According to r²SCAN, GaTi2V2Se8 in Imm2 has a CBM effective mass of 0.95 m₀.

According to r²SCAN, Ti$_{3}$CSe$_{3}$ in P2$_{1}$/m, no. 11 has a bulk resistivity times mean free path along the axis where the product is largest of 377 ×10⁻¹⁶ Ω m².

At the r2SCAN+rVV10 level, WMo2Te4Se2 in P3m1 shows an electron eff. mass (ab plane) of 0.31 m₀.

At the r2SCAN+rVV10 level, CdAgNaCl$_{4}$ in Imma, no. 74 shows a VB1–VB2 splitting of 0.00 eV.

According to r2SCAN+rVV10, ordered Ba$_{3}$Sb$_{0.5}$P$_{1.5}$ in P2$_{1}$/m, no. 11 has a stiffness coefficient c$_{11}$ of 45.1 GPa, a stiffness coefficient c$_{12}$ of 18.2 GPa, a stiffness coefficient c$_{13}$ of 21.7 GPa, a stiffness coefficient c$_{22}$ of 51.0 GPa, a stiffness coefficient c$_{23}$ of 23.1 GPa and a stiffness coefficient c$_{33}$ of 50.6 GPa.

At the r2SCAN+rVV10 level, MgHg3Se4 in I-42m shows an ab-plane hole mass of 0.79 m₀ and a c-axis hole mass m$_{h}$,c of 0.77 m₀.

According to r²SCAN, Zn$_{3}$Y$_{3}$Ge$_{2}$ in Cmcm, no. 63 has a ⟨q$_{Bader}$⟩(Y) of 1.66 e, a ⟨q$_{Bader}$⟩(Zn) of -0.71 e and a ⟨q$_{Bader}$⟩(Ge) of -1.43 e.

At the r²SCAN level, Rh$_{5}$Hf$_{4}$Y in P4/mmm, no. 123 shows an ε″ (interband, 0.5 eV) of 62, an ε″ (interband, 0.75 eV) of 65, an ε″ (interband, 1 eV) of 31, an ε″ (interband, 1.25 eV) of 15, an ε″ (interband, 1.5 eV) of 13 and an ε″ (interband, 2 eV) of 11.

According to r²SCAN, Al$_{12}$Ga$_{17}$ in I$\bar{4}$3m, no. 217 has an electric field gradient V$_{zz}$ at Al of -0.76 ×10²¹ V/m², an Al quadrupolar asymmetry parameter η$_{Q}$ of 0.44, a magnitude of e²qQ/h at the Al site of 2.69 MHz and an Al NQR frequency ν$_{NQR}$ (highest line) of 0.780 MHz.

According to r²SCAN, IrFeYGe$_{2}$ in I$\bar{4}$m2, no. 119 has a Curie–Weiss θ of -651 K.

At the r2SCAN+rVV10 level, HgAg$_{2}$GeTe$_{2}$S$_{2}$ in Fmm2, no. 42 shows a solar energy absorption of an opaque layer of 69 %, a VLT (10 nm film) of 49 %, a width of the hyperbolic frequency range of 0.00 eV and an average interband ε₂ between 800 and 2500 nm of 3.1.

According to r²SCAN, Ga$_{3}$Pd$_{2}$Ca in P6/mmm, no. 191 has a ħω_p (intraband, unscreened) of 4.38 eV, an unscreened plasma energy (minimum over polarisation directions) of 3.80 eV, a position of the lowest plasmon resonance of 13.55 eV, a quasi-static Q$_{LSPR}$ (−ε$_{1}$/ε$_{2}$) at 633 nm of 0.84, a solar energy absorption of an opaque layer of 31 % and a VLT (10 nm film) of 32 %.

According to r2SCAN+rVV10, SnPaCs$_{2}$Te$_{4}$ in P2/m, no. 10 has a μ_0M_s of 0.036 T.

At the r²SCAN level, VLi$_{2}$HO$_{2}$ in P$\bar{3}$m1, no. 164 shows an E above hull of 27 meV atom⁻¹, an E$_{coh}$ of 4.49 eV per atom and a ρ$_{calc}$ of 3.14 g/cc.

According to r²SCAN, Al$_{9}$Co$_{3}$Si in P6$_{3}$/mmc, no. 194 has an electric field gradient V$_{zz}$ at Co of -0.98 ×10²¹ V/m², a Co quadrupolar asymmetry parameter η$_{Q}$ of 0.70, a magnitude of e²qQ/h at the Co site of 9.94 MHz, a Co NQR frequency ν$_{NQR}$ (highest line) of 2.02 MHz, an electric field gradient V$_{zz}$ at Si of -3.44 ×10²¹ V/m² and a Si quadrupolar asymmetry parameter η$_{Q}$ of 0.00.

According to r²SCAN, CdY$_{2}$F$_{8}$ in C2/m, no. 12 has a VB1–VB2 splitting of 0.00 eV.

At the r²SCAN level, In$_{6}$PtY in P4/mmm, no. 123 shows a width of the hyperbolic frequency range of 0.00 eV and an average interband ε₂ between 800 and 2500 nm of 50.

According to HSE, TaP$_{4}$S$_{5}$Cl$_{5}$ in P$\bar{1}$, no. 2 has a calculated band gap of 2.88 eV.

At the r2SCAN+rVV10 level, HgMg$_{2}$Cs$_{3}$Cl$_{9}$ in P$\bar{3}$m1, no. 164 shows a CBM effective mass of 0.41 m₀.

According to r²SCAN, Ba2(C3O3N3)(OCN) in P-1 has a bulk modulus of 47 GPa.

At the r2SCAN+rVV10 level, Tm$_{3}$PmNa$_{4}$Te$_{8}$ in R$\bar{3}$m, no. 166 shows a VB1–VB2 splitting of 0.00 eV.

At the r2SCAN shifted to the HSE06 gap level, K2BaPbF8 in P2/m shows a photon energy hν at the 1 per micron onset of direct absorption of 4.50 eV, a calculated excess of the optical onset over the energy gap of 0.47 eV, a photon energy hν at the 10 per micron onset of direct absorption of 5.90 eV, an α$_{direct}$ at λ = 589 nm of 0.00 per μm and a photovoltaic efficiency limit of a 0.5 μm film from direct optical transitions of 0.0 %.

According to r2SCAN+U, Am$_{2}$MnSbO$_{7}$ in Imma, no. 74 has a calculated energy gap for the semiconducting spin direction of 4.08 eV.

According to r²SCAN, Ga$_{3}$AuNb$_{2}$ in P6$_{3}$/mmc, no. 194 has a ⟨q$_{Bader}$⟩(Nb) of 0.74 e, a ⟨q$_{Bader}$⟩(Au) of -1.30 e and a ⟨q$_{Bader}$⟩(Ga) of -0.06 e.

At the r2SCAN+rVV10 level, Bi$_{5}$HfLa$_{3}$ in P6$_{3}$/mcm, no. 193 shows a shear modulus G of 32.7 GPa, a Young's modulus of 83.1 GPa, a transverse contraction ratio of 0.27, a ρ$_{calc}$ of 10 g/cc, a bulk modulus of 60.6 GPa and a universal anisotropic index of 0.07.

At the r²SCAN level, Hf3O3N2 in Cm shows a CBM effective mass of 1.20 m₀.

According to r²SCAN, TcTiLi$_{4}$O$_{6}$ in C2, no. 5 has an average spin moment m$_{s}$ per Tc site including the moments it induces of 3 μ_B.

According to r²SCAN, Pt$_{3}$PdBa$_{2}$Sb$_{4}$ in P$\bar{4}$m2, no. 115 has a shortest Pt–Sb bond length of 2.71 Å, a shortest Pd–Sb bond length of 2.73 Å and a shortest Ba–Pd bond length of 3.53 Å.

According to r²SCAN, CuSc$_{2}$Si$_{2}$ in C2/m, no. 12 has a magnetization M of 0.08 μB per atom.

At the r²SCAN level, tetragonal Mn$_{3}$Ge shows a ħω_p (intraband, unscreened) of 3.79 eV, an unscreened plasma energy (minimum over polarisation directions) of 3.70 eV, a position of the lowest plasmon resonance of 18.15 eV, a solar energy absorption of an opaque layer of 47 %, a VLT (10 nm film) of 21 % and a width of the hyperbolic frequency range of 0.00 eV.

At the r²SCAN level, Pd$_{2}$La$_{2}$SbAs in P$\bar{6}$m2, no. 187 shows a shortest Pd–As bond length of 2.61 Å, a shortest Pd–Sb bond length of 2.61 Å and a shortest La–Pd bond length of 3.26 Å.

At the r²SCAN level, Zn$_{4}$LaSi$_{3}$ in P4/mmm, no. 123 shows an electric field gradient V$_{zz}$ at La of 3.06 ×10²¹ V/m², a La quadrupolar asymmetry parameter η$_{Q}$ of 0.00, a magnitude of e²qQ/h at the La site of 15.2 MHz, a La NQR frequency ν$_{NQR}$ (highest line) of 3.26 MHz, an electric field gradient V$_{zz}$ at Zn of -2.61 ×10²¹ V/m² and a Zn quadrupolar asymmetry parameter η$_{Q}$ of 0.01.